adsorbed CH$_3$C(CH$_2$)C(CH$_2$)(CH$_3$)O on Ru(10$\bar{1}$1); optB88-vdW//rev-vdW-DF2 (remark: the same calculation in rev-vdW-DF2 missed its lab check); formation energy E$_f$ with respect to gaseous CH$_4$, H$_2$O and H$_2$: 3.52 eV